Simulation summary

monoclinic Ba<sub>2</sub>TiOF<sub>6</sub> [Cc], gap: own, wavelength: 589, thickness: 500 | r²SCAN with independent particles and HSE06's gap, where absorption reaches 1 per μm | photon energy at α = 1 × 10⁴ cm⁻¹ 6.09 eV